Calculated properties

[HSE06] t-HfO₂, tantalum in an interstitial position (Taᵢ) (remark: this charge state isn't settled): d_NN(Ta–O) at q = +5 = 1.95 Å, d_NN(Ta–O) at q = +3 = 2.15 Å, d_NN(Ta–O) at q = +1 = 2.16 Å